1. GaVO₄ (space group Cmcm, no. 63): r²SCAN nearest neighbours (V–O) 1.65 Å, nearest neighbours (Ga–O) 1.96 Å